Simulation summary

- RuNiGe2 (Pmn21), at 5 GPa: PBEsol calculated band gap 0.00 eV
- Re2WTaTe8 (Pm, #6): optB88-vdW calculated band gap 0.00 eV
- ordered Zr0.5Ti0.5PdSn (P-4m2, #115), external pressure of 6 GPa: GW (G0W0 from PBE) calculated band gap 0.62 eV
- anatase TiO2 (I41/amd), +2% biaxial strain in the (001) plane: LDA calculated band gap 1.86 eV; vs experimental value: unstrained TiO2 (anatase, I41/amd): band gap = 3.2 eV
- Sc2Ge2S5 (P-3m1, #164): HSE06 calculated band gap 1.38 eV
- ZrTe2 (P-3m1), +2% biaxial strain in the (0001) plane: LDA+SOC calculated band gap 0.00 eV
- ordered MoS1.5Se0.5, ultrathin sheet, under an in-plane biaxial strain of -2.4%: MS2 calculated band gap 1.81 eV
- Mg2Zn4SSe5 (P3m1, #156), +1.6% isotropic strain within the (0001) plane: LDA calculated band gap 1.63 eV